Simulation summary

According to hybrid DFT (HSE06), Cd_Si in silicon (charge -1, spin 1/2, about Cs symmetry, nucleus: Si with 3 Si at 2.32 to 2.33 Å and 1 Cd at 2.61 Å, with the most spin) (remark: sensitive to the k-mesh; the isotropic part lacks core polarization) has an isotropic ²⁹Si hyperfine parameter A_iso of -117 MHz and an axial spin-dipolar term b of the ²⁹Si A-tensor (A∥ = a_iso + 2b) of -44.2 MHz.